trigonal Mo₂ZnMgN₄ (P3̄m1, trigonal)
functional: HSE
calculated widest gap in the density of states around EF: 1.390 eV
calculated highest occupied to lowest unoccupied eigenvalue gap: 1.390 eV

monoclinic PtHfSr₂O₆ (C2/m, monoclinic), bismuth substitutional on hafnium, substituted fraction x = 1/4
functional: GGA-PBEsol
calculated widest gap in the density of states around EF: 0.970 eV
calculated highest occupied to lowest unoccupied eigenvalue gap: 0.000 eV

stannite SnCdCu₂S₄ (I4̄2m, tetragonal), mercury substitutional on cadmium, substituted fraction x = 1/4
functional: PBE0
calculated widest gap in the density of states around EF: 1.582 eV
calculated highest occupied to lowest unoccupied eigenvalue gap: 1.582 eV
expt.: undoped SnCdCu2S4 (stannite, I-42m): band gap 1.29 eV (direct)

trigonal SnPb₂S₂Te (P3m1, trigonal)
functional: HSE12s
calculated widest gap in the density of states around EF: 0.520 eV
calculated highest occupied to lowest unoccupied eigenvalue gap: 0.520 eV

monoclinic NbFeSr₂O₆ (P2₁/c, monoclinic), neutral niobium antisite on the iron site, 40 atoms per supercell
functional: PBEsol0
remark: not the ground state
calculated widest gap in the density of states around EF: 1.498 eV
calculated highest occupied to lowest unoccupied eigenvalue gap: 0.000 eV
net spin magnetisation per cell: 13 μ_B
max. atomic spin moment ms: 4.030 μ_B
expt.: undoped NbFeSr2O6 (cubic double perovskite, Fm-3m): band gap 2.06 eV

GeSSe, arsenic substitutional on selenium in a sheet, doped with 5.56% arsenic
functional: HSE
calculated widest gap in the density of states around EF: 1.282 eV
calculated highest occupied to lowest unoccupied eigenvalue gap: 0.000 eV

In2Al5P3As4 (R3m), Si substituting for P (next to 4 Al), 1 in 9
functional: AM05
calculated widest gap in the density of states around EF: 1.217 eV
calculated highest occupied to lowest unoccupied eigenvalue gap: 0.000 eV

beta-cristobalite SiO₂ (I4̄2d, tetragonal), bismuth substitutional on silicon, doped with 25% bismuth
functional: DFT-LDA
calculated widest gap in the density of states around EF: 4.008 eV
calculated highest occupied to lowest unoccupied eigenvalue gap: 0.341 eV
expt.: undoped SiO2 (phase not stated): band gap 9.0 eV (300 K)

monoclinic AgYSrSe₃ (C2/m, monoclinic), neutral argon interstitial, 36 atoms per supercell
functional: GGA-PBEsol
calculated widest gap in the density of states around EF: 0.689 eV
calculated highest occupied to lowest unoccupied eigenvalue gap: 0.689 eV

orthorhombic ZnNa₂Si₂O₆ (Fdd2, orthorhombic), selenium substitutional on oxygen (site 2 of 3), substituted fraction x = 1/24
functional: optB88-vdW
calculated widest gap in the density of states around EF: 3.099 eV
calculated highest occupied to lowest unoccupied eigenvalue gap: 3.099 eV

monoclinic NiPt₄Ti₅Ge₅ (Cm, monoclinic), neutral oxygen interstitial, 45 atoms per supercell
functional: r²SCAN+rVV10
calculated widest gap in the density of states around EF: 0.710 eV
calculated highest occupied to lowest unoccupied eigenvalue gap: 0.710 eV

Ga7As5Sb2 (Imm2)
functional: PBE0-1/3+SOC
calculated widest gap in the density of states around EF: 1.672 eV
calculated highest occupied to lowest unoccupied eigenvalue gap: 1.672 eV

scheelite ZrGeO₄
functional: r²SCANh
calculated widest gap in the density of states around EF: 5.589 eV
calculated highest occupied to lowest unoccupied eigenvalue gap: 5.589 eV

tetragonal Mo₂LaRbO₈ (P4/nnc, tetragonal), neutral molybdenum monovacancy, 24 atoms per supercell
functional: HSE
calculated widest gap in the density of states around EF: 1.826 eV
calculated highest occupied to lowest unoccupied eigenvalue gap: 1.826 eV
net spin magnetisation per cell: 2 μ_B
max. atomic spin moment ms: 0.344 μ_B

rhombohedral Al₄Ga₃P₆As (R3m, rhombohedral), neutral gallium antisite on the aluminum site (site 3 of 4), 56 atoms per supercell
functional: HSE
calculated widest gap in the density of states around EF: 1.846 eV
calculated highest occupied to lowest unoccupied eigenvalue gap: 1.846 eV

monoclinic AlGaIn₂As₄ (Pm, monoclinic), oxygen substitutional on arsenic (next to 1 Ga and 3 In), substituted fraction x = 1/16
functional: r²SCAN
calculated widest gap in the density of states around EF: 0.227 eV
calculated highest occupied to lowest unoccupied eigenvalue gap: 0.000 eV